| formula | space group | method | density of states within about 0.2 eV of the Fermi energy [states/eV per atom] | ⟨v_F⟩ [10⁵ m/s] |
|---|---|---|---|---|
| trigonal TiS₂ | #164 | PBE | 0.179 | 3.359 |